First-principles data

Compound & Space group & System & Functional & Result \\
\hline
TiAl2Si & #131 & - & r²SCAN & K0 128 GPa \\
Nb3As2S2 & #194 & (0001) surface & r²SCAN & electron work function 5.98 eV \\
Ac3TaO7 & #63 & - & HSE & theoretical Eg (direct) 5.35 eV \\
Hf2Ta4W2N9 & #38 & - & r²SCAN & magnetic moment 0.00 Bohr magnetons per atom \\
Ni9Te8 & P-6m2 & - & r²SCAN & theoretical density 8.55 g/cm^3; cohesive energy 3.61 eV atom⁻¹; electronic density of states at the Fermi level N(EF) 0.608 per eV per atom \\
Cu3Sb & P21/c & - & r²SCAN & elongation of the Wulff shape 1.06; flatness of the minimum-surface-energy crystal shape 9.58; area fraction of the dominant facet family in the Wulff shape 84 %; Wulff-shape surface energy Σγ_hkl A_hkl/ΣA_hkl 0.21 J/m^2; Wulff crystal sphericity 0.44 \\
SiAsSe & Pnna & - & r2SCAN+rVV10 & shear modulus μ 19 GPa; Young's modulus E 48 GPa \\
Mg2Sc2O5 & #55 & - & HSE & theoretical Eg (direct) 3.75 eV \\
CuGaSiTe2Se2 & C2 & - & DD-r2SCANH with spin-orbit coupling & excess of the smallest direct bandgap over the fundamental bandgap at the DD-r2SCANH level 0.30 eV \\
Pt7IrO15F & #146 & (01-12) surface & r²SCAN & surface energy σ 1.57 J/m^2 \\
HgZn2Si3As6 & C2 & - & DD-RSH-CAM with spin-orbit coupling & theoretical bandgap difference (lowest direct − fundamental, DD-RSH-CAM) 0.00 eV \\
Sr5GdYAl(BNO2)(BO3)5 & #1 & - & r²SCAN & E_f -3.04 eV atom⁻¹ \\